DFT results

1. Ti₃InN (Cmmm, orthorhombic), As on the N site, 1 in 6: WC density of states within about 0.4 eV of the Fermi level 0.709 states/eV per atom
2. KMgSbBr₅Cl (P1, triclinic): r²SCAN formation energy -1.48 eV/atom
3. Ga4Ge4TeS3 (Pm): rev-vdW-DF2 mean distance from Te to its 3 nearest neighbours 2.657 Å, mean distance from S to its 3 nearest neighbours 2.420 Å
4. PbHg₄Se₅ (Imm2, orthorhombic): PBEsol mean electron effective mass 0.31 m_e